Simulation summary

An N atom (in FN; bonded to F, and to As and Ga of the surface) of reacted NF3 (split into FN (on As and Ga) and 2 × F (on Ga)) on clean GaAs(110) (surface concentration Γ = 0.74 nm⁻²) was studied in r²SCAN ΔSCF on r²SCAN+rVV10 geometries (remark: its lab check passed, but had no case like this; other products may be lower; less sure, as electrons probably drifted into a level that the hole pulls down), where its N 1s BE (vs. E$_{vac}$ of the adsorbate-free surface, one-point calibration to experiment) equals 404.04 eV.

An N atom (in C8H25N4Zr; bonded to 2 C and Zr; one of 3 alike) of reacted Zr(NMe2)4 (turned into C8H25N4Zr (with H from the slab, on O)) on amorphous Al$_{2}$O$_{3}$ surface at a coverage of 7.2 OH per nm² (surface concentration Γ = 0.45 nm⁻²) was studied in r²SCAN ΔSCF on r²SCAN+rVV10 geometries (remark: its lab check passed, but had no case like this; one small patch, and a learned potential made the glass; the surface is metastable, as it has a lower form; other products may be lower), where its N 1s BE (vs. E$_{vac}$ of the adsorbate-free surface, one-point calibration to experiment) equals 402.28 eV.

Within HSE06 ΔSCF on r²SCAN+rVV10 geometries, an N atom (in C4H12HfN2; bonded to 2 C and Hf) of the adsorbed product of the step O-H* + O-Hf(NMe2)3* → (O)2Hf(NMe2)2* + HNMe2 (earlier: Hf(NMe2)4 binds at O-H and loses NMe2 as HNMe2) on amorphous InGaZnO$_{4}$ surface at a coverage of 6.9 OH per nm² (surface concentration Γ = 0.86 nm⁻²) (remark: its lab check passed, but had no case like this; one small patch, and a learned potential made the glass; the surface is metastable, as it has a lower form; the product may have lower forms) is found to have a N 1s BE (vs. E$_{vac}$ of the adsorbate-free surface, one-point calibration to experiment) of 402.34 eV.

An added N atom (bonded to 1 H at 1.01 Å, 1 Ga at 1.87 Å, 1 Zn at 1.91 Å and 1 Hf at 2.17 Å; 0.6 Å into the amorphous In3GaZn2O8 from the interface) at N on O's site with added H (charge 0; 0.9 Å into the amorphous In3GaZn2O8 from the interface) in a stack of amorphous HfO2 on amorphous In3GaZn2O8 was studied in r²SCAN ΔSCF on HSE06 geometries (remark: atoms' shifts narrowly missed their lab check; one small model of the interface), where its N 1s photoelectron binding energy E$_{b}$ (from the a-In$_{3}$GaZn$_{2}$O$_{8}$ valence-band top, scale anchored to one experimental line) equals 395.42 eV.

Within PBEsol ΔSCF on r²SCAN+rVV10 geometries, an N atom (bonded to 2 C and Hf; one of 2 alike) of intact adsorbed Hf(NEtMe)4 on uncovered (111) face of aluminum (surface concentration Γ = 0.69 nm⁻²) (remark: its lab check passed, but had no case like this; the hole is probably overscreened in this small cell) is found to have a binding energy of the N 1s photoemission line (zero at the Fermi level, calibrated using one measured line) of 398.77 eV.

Within r²SCAN ΔSCF on r²SCAN+rVV10 geometries, a surface N atom (bonded to H and 2 Si, and to Zr of the adsorbate; 0.8 Å below the adsorbate-free surface's top heavy atom) beside intact adsorbed ZrCl4 on amorphous Si3N4 with 4.3 F and 4.3 NH per nm² (coverage 0.86 per nm²) (remark: its lab check passed, but had no case like this; one small patch, and a learned potential made the glass; the surface is metastable, as it has a lower form) is found to have a N 1s BE (vs. E$_{vac}$ of the adsorbate-free surface, one-point calibration to experiment) of 403.40 eV, a ΔBE(N 1s) vs. the substrate peak of 0.58 eV, a N 1s CLS in the initial-state approximation, relative to the substrate peak of 0.49 eV and a final-state (screening) contribution to the N 1s binding energy shift from the substrate line of 0.09 eV.

Within PBEsol ΔSCF on r²SCAN+rVV10 geometries, an N atom (in C6H20AlN3; bonded to H, 2 C and Al; donating an H bond to O; N-C 1.48 to 1.49 Å, N-Al 1.98 Å) of reacted Al(NMe2)3 (turned into C6H20AlN3 (with H2 from the slab, on O)) on α-quartz SiO$_{2}$(0001) with a geminal silanol density of 9.7 nm⁻² (surface concentration Γ = 0.70 nm⁻²) (remark: its lab check passed, but had no case like this; other products may be lower) is found to have a N 1s BE (vs. E$_{vac}$ of the adsorbate-free surface, one-point calibration to experiment) of 407.10 eV.

A surface N atom (bonded to 3 Ga, and to W of the adsorbate; 0.1 Å above the adsorbate-free surface's top heavy atom) beside intact adsorbed WF6 on clean GaN(10-10) (surface concentration Γ = 1.01 nm⁻²) was studied in r²SCAN ΔSCF on r²SCAN+rVV10 geometries (remark: its lab check passed, but had no case like this; partly dissociated, with a bond stretched by over 18%), where its N 1s BE (vs. E$_{vac}$ of the adsorbate-free surface, one-point calibration to experiment) equals 402.64 eV, its ΔBE(N 1s) vs. the substrate peak equals 0.85 eV, its N 1s CLS in the initial-state approximation, relative to the substrate peak equals 0.64 eV and its final-state (screening) contribution to the N 1s binding energy shift from the substrate line equals 0.21 eV.

An added N atom (bonded to 1 O at 1.47 Å, 1 Si at 1.78 Å, 1 Zn at 1.91 Å and 1 In at 2.28 Å; 0.3 Å into the amorphous InGaZnO4 from the interface) at an O vacancy with added N (charge +1; 0.3 Å into the amorphous InGaZnO4 from the interface) in a stack of amorphous SiO2 on amorphous InGaZnO4 was studied in r²SCAN ΔSCF on HSE06 geometries (remark: atoms' shifts narrowly missed their lab check; one small model of the interface; includes a wider rearrangement of the stack), where its N 1s photoelectron binding energy E$_{b}$ (from the a-InGaZnO$_{4}$ valence-band top, scale anchored to one experimental line) equals 397.28 eV.

Within PBEsol ΔSCF on r²SCAN+rVV10 geometries, an N atom (in H3N2; bonded to H and N, and to Al of the surface) of the adsorbed product of the step N2H4 → NHNH2* + H* (N2H4 dissociates at a bond to H) on clean AlN(10-10) (surface concentration Γ = 1.08 nm⁻²) (remark: its lab check passed, but had no case like this; the product may have lower forms) is found to have a N 1s BE (vs. E$_{vac}$ of the adsorbate-free surface, one-point calibration to experiment) of 403.68 eV and a ΔBE(N 1s) vs. the substrate peak of 2.33 eV.

An N atom (in a molecule with no bond to the surface; bonded to 2 C) of intact adsorbed 1,2,4-triazole on Si(100)-(2×1) with every dimer capped by one OH and one H, the OH groups aligned on one side of the row (surface concentration Γ = 0.85 nm⁻²) was studied in HSE06 ΔSCF on r²SCAN+rVV10 geometries (remark: the surface is metastable, as it has a lower form), where its N 1s BE (vs. E$_{vac}$ of the adsorbate-free surface, one-point calibration to experiment) equals 403.82 eV.

Within PBEsol ΔSCF on r²SCAN+rVV10 geometries, an N atom (in C4H13N2Si; bonded to 2 C and Si) of the adsorbed product of the step O-H* + SiH(NMe2)3 → O-SiH(NMe2)2* + HNMe2 on hydroxylated monoclinic HfO$_{2}$(-111) slab carrying 2.3 terminal OH groups, 2.3 bridging OH groups and 2.3 H$_{2}$O molecules per square nanometer of surface (surface concentration Γ = 0.76 nm⁻²) (remark: its lab check passed, but had no case like this; the product may have lower forms) is found to have a N 1s BE (vs. E$_{vac}$ of the adsorbate-free surface, one-point calibration to experiment) of 403.63 eV.

Within PBEsol ΔSCF on r²SCAN+rVV10 geometries, an N atom (in C4H12InN2; bonded to 2 C and In) of the adsorbed product of the step O-H* + In(NMe2)3 → O-In(NMe2)2* + HNMe2 on hydroxylated (0001) surface of wurtzite ZnO with 5.6 bridging OH groups per nm² (surface concentration Γ = 0.92 nm⁻²) (remark: its lab check passed, but had no case like this; the slab has an unscreened polarization field; the slab's own field lowers the top's lines by roughly 0.2 eV against the substrate's; the product may have lower forms) is found to have a N 1s BE (vs. E$_{vac}$ of the adsorbate-free surface, one-point calibration to experiment) of 400.77 eV.

An N atom (bonded to 3 Si at 1.69 to 1.78 Å; 0.0 Å from the defect's centre; 0.2 Å into the Si0.75Ge0.25 from the interface) at an N dangling bond (backed by two Si) (charge +1; 0.2 Å into the Si0.75Ge0.25 from the interface) in a stack of nitrided SiO$_{2}$/Si$_{0.75}$Ge$_{0.25}$(110) (strained to Si) was studied in HSE06 ΔSCF (remark: atoms' shifts narrowly missed their lab check; one small model of the interface; the defect has rebonded away from its first site), where its nitrogen 1s core-electron binding energy (ref. Si$_{0.75}$Ge$_{0.25}$ VBM, single-line experimental calibration) equals 397.78 eV.

Within RPBE ΔSCF on r²SCAN+rVV10 geometries, an N atom (bonded to 2 C and Zr, and to Cu of the surface; one of 2 alike) of intact adsorbed Zr(NMe2)4 on uncovered (111) face of copper (surface concentration Γ = 0.67 nm⁻²) (remark: its lab check passed, but had no case like this) is found to have a binding energy of the N 1s photoemission line (zero at the Fermi level, calibrated using one measured line) of 398.25 eV.

Within r²SCAN ΔSCF on r²SCAN+rVV10 geometries, an N atom (in C12H30N4W; bonded to 2 C and W) of reacted W(NtBu)2(NMe2)2 (split into C10H24N3W (on N and Ta) and C2H6N (on Ta)) on uncovered, distorted (100) face of TaN in its cubic phase (surface concentration Γ = 0.65 nm⁻²) (remark: its lab check passed, but had no case like this; the thin slab distorts; the surface is metastable, as it has a lower form; the slab is probably too thin, so it may be 0.4 eV off; other products may be lower; the hole is probably overscreened in this small cell) is found to have a binding energy of the N 1s photoemission line (zero at the Fermi level, calibrated using one measured line) of 398.81 eV, a ΔBE(N 1s) vs. the substrate peak of 0.39 eV and a final-state (screening) contribution to the N 1s binding energy shift from the substrate line of 1.11 eV.